First-principles data

Al4TeSe2S (P3m1)
functional: PBE+D3(BJ)
bulk modulus: 30 GPa

BaLaBiI8 (C2)
functional: PBEsol
atomic volume: 38 A^3/atom

HfZr3Si4 (Pm)
functional: MACE-MPA-0 (machine-learned potential)
E_form: -0.9 eV/atom

Sn2GeSiO8 (I-4)
functional: PBE
atomic volume: 10 A^3/atom

FeGeO3 (C2/c), +3% biaxial strain in the (001) plane
functional: PBE
first-shell Fe bond distance (max.): 2.496 Å
strain component in the direction normal to (001): -1.143 %

Cu2NiSn (Pm)
functional: PET-OMat-S (machine-learned potential)
wavenumber of the lowest-lying optical phonon at the Brillouin zone centre (negative if imaginary): 91.30 cm^-1

Zr2GaS3 (P-3m1), at 0.5 GPa
functional: r²SCAN+rVV10
DOS within ~0.2 eV of E_F: 0.273 states/eV per atom

CsH2AsO4 (P21/m)
functional: PBE
electron band mass: 0.56 m₀